First-principles data

## clean a-HfO2 surface, reaction Hf(NMe2)4 → Hf(NMe2)3* + NMe2* (Hf(NMe2)4 = tetrakis(dimethylamido)hafnium) at a full inhibitor layer of aniline (bound by aniline → C6H6N* + H*; 1.7 per nm²), less one molecule per cell,, in-plane cell area 1.19 nm²
HSE06-D3(BJ)//r2SCAN+rVV10 results
remark: not checked against measurements; one patch of a glass that a learned potential made; other bonds change too; the reference layer relaxed to a lower form
adsorbed-product state energy with respect to the isolated reactants: -4.23 eV